Computed values

otherwise Cl-terminated Si(001)-(2×1), reaction H2O(g) → OH* + H* (dissociative adsorption) at the two atoms of one dimer (bare Si and bare Si), computational cell spanning 2.36 nm^2 by HSE06-D3(BJ)//r2SCAN+rVV10 with a ωB97M-V cluster correction (remark: not checked against measurements) => reactant adsorption energy (negative if bound) -1.26 eV, final-state energy referenced to the separated reactants -2.93 eV
low-cristobalite SiO2(101) with 4.9 single silanol groups per square nanometre, reaction O-H* + HfI4 → O-HfI3* + HI (first ligand exchange), 1.63 nm² simulation cell by rev-vdW-DF2//r2SCAN+rVV10 (remark: not checked against measurements) => adsorption energy before reaction (negative if bound) -0.86 eV, ΔE_rxn from the separated reactants to the separated products -0.32 eV, overall reaction energy at the best site found, separated reactants to separated products -0.62 eV, reaction energy from separated reactants to adsorbed products, before desorption -0.72 eV, desorption energy of the gaseous product 0.39 eV
H/Si(001)-(2×1), reaction AsH3(g) + H* → AsH2* + H2(g) (exchange with a surface group; the two bonds swap partners) at a surface Ge atom next to Si, 2.36 nm² simulation cell by r2SCAN+rVV10 (remark: not checked against measurements) => adsorption energy before reaction (negative if bound) -0.18 eV, ΔE_rxn from the separated reactants to the separated products -0.49 eV, reaction energy from separated reactants to adsorbed products, before desorption -0.51 eV, desorption energy of the gaseous product 0.02 eV
β-Si3N4(0001) with 6.0 NH2 and 6.0 NH per nm², etch step (*N)SnF3 + H2O(g) → *NH + SnF3(OH)(g) (H2O breaking the last Sn-N back bond; once the site has reacted with 2 HF; Sn in place of the reacting Si atom; the site also has a dative bond to *NH; the site also has a dative bond to *NH2), 1.50 nm² cell by RPBE//r2SCAN+rVV10 (remark: not checked against measurements) => reactant adsorption energy (negative if bound) -0.22 eV, ΔE (separated reactants → separated products) -0.01 eV, energy of the separated products relative to the separated reactants for the best site found -0.10 eV, reaction energy from separated reactants to adsorbed products -0.90 eV, desorption energy of the gas-phase product 0.89 eV